Simulation summary

Arsenic on the mercury site in Cd$_{2}$HgSe$_{3}$ (Imm2) (1 in 5) was studied in DFT-HSE06, where its theoretical largest gap near E$_{F}$ equals 1.166 eV and its theoretical energy gap between occupied and unoccupied states equals 0.000 eV.

A neutral lanthanum antisite on the aluminum site (site 2 of 4) in LaCu$_{4}$Al$_{8}$ (Immm) (26-atom cell, from the pure elements) was studied in DFT-PBEsol, where its formation energy equals 1.93 eV.

Within r2SCAN+SOC, Sr3SeTeS (C2/m, #12) (remark: doubtful: it includes the strain energy of another functional's geometry) is found to have a ΔE$_{mix}$ vs. P$\bar{3}$m1 Sr$_{3}$SeTe$_{2}$ and P$\bar{3}$m1 Sr$_{3}$SeS$_{2}$ of 39.91 meV per atom.

Within DFT-r2SCAN, Ca$_{3}$Pt$_{2}$In$_{3}$ (P$\bar{6}$2m) is found to have a mean atomic volume of 24.5 Å³ per atom.

The (001) surface of Co5Se8 (F-43m) (9.7 Å film) was studied in DFT-r2SCAN, where its specific surface energy equals 0.43 J/m2.

the Co$_{3}$Cu$_{2}$Al$_{8}$(110) surface (Cmmm) (19.6 Å film) was studied in r2SCAN+rVV10, where its mean density of states in a window of roughly ±0.2 eV centred on E$_{F}$ equals 0.355 states/eV per atom.

Within PET-OMat-S (machine-learned potential), a neutral cobalt antisite on the silicon site in GdCo$_{2}$Si$_{2}$ (I4/mmm) (40-atom cell, from the pure elements) is found to have a formation energy of 2.16 eV.

the KCuFCl$_{2}$(100) surface (I4/mcm) (3.5 Å film) was studied in DFT (LDA) (remark: doubtful), where its mean density of states in a window of roughly ±0.2 eV centred on E$_{F}$ equals 0.250 states/eV per atom.

Within HSE06+D3(BJ), 1T-NbTe$_{2}$ (P$\bar{3}$m1) is found to have a mean density of states in a window of roughly ±0.2 eV centred on E$_{F}$ of 0.523 states/eV per atom and an average v$_{F}$ of 5.481 10⁵ m/s.

Within DFT-HSE06, vanadium on the tungsten site (6-fold site) in W$_{2}$Mo$_{4}$C$_{5}$Si (P3m1) (25% V) is found to have a mean density of states in a window of roughly ±0.4 eV centred on E$_{F}$ of 0.284 states/eV per atom.

Within DFT-PBEsol, La$_{2}$S$_{2}$Po (P$\bar{3}$m1) is found to have a single-crystal elastic constant C13 of 39.93 GPa, a single-crystal elastic constant C33 of 78.69 GPa, a single-crystal elastic constant C44 of 33.85 GPa and a VRH Poisson's ratio of 0.315.

A neutral scandium self-interstitial in Sc$_{8}$InS$_{4}$ (I4/m) (26-atom cell) was studied in r2SCAN+rVV10, where its mean density of states in a window of roughly ±0.4 eV centred on E$_{F}$ equals 0.697 states/eV per atom.